DFT results

rev-vdW-DF2 run on dissociation of adsorbed SiF₂I into SiF₂* and I* on Si-terminated Mo₅Si₃(110) finished: Si-I distance in the transition state (breaking bond) = 2.69 Å, magnitude of the transition state's imaginary frequency (rigid slab) = 31 cm-1, net Bader charge on the adsorbate in the transition state = -0.38 e, zero-point correction to the forward barrier = -0.01 eV
rev-vdW-DF2 run on SiI₃OC(CH₃)(CHC(CH₃)(O))* → SiI₂OC(CH₃)(CHC(CH₃)(O))* + I* on Ni/Si-terminated NiSi(010) (axes b < a < c) (remark: the barrier may be too low, as DFT didn't follow the whole path; it probably has a faster way to split) finished: Si-I distance in the transition state (breaking bond) = 2.83 Å, magnitude of the transition state's imaginary frequency (rigid slab) = 74 cm-1, net Bader charge on the adsorbate in the transition state = -2.39 e, zero-point correction to the forward barrier = -0.02 eV